Computed values

Within r2SCAN, As₂S₅ in P2₁/c, No. 14 is found to have a net spin moment of 0.00 μ_B/atom.